Calculated properties

an antiparallel bilayer of GaSe-type AlTe on InSe in AbbA CbbC stacking (bottom-up stacking notation, uppercase anions, strained into a commensurate 1×1 cell) was studied in LDA (remark: not checked against measurements), where its energy relative to AbbA BaaB stacking equals -3.60 meV per unit cell, its interlayer spacing d (between the facing atomic planes) equals 3.038 angstrom, its electrostatic potential difference (vacuum above minus vacuum below) equals 190.9 mV, its rigid-layer shear mode frequency equals 15.5 cm^-1 and its layer-breathing phonon frequency with the layers treated as rigid equals 23.6 cm^-1.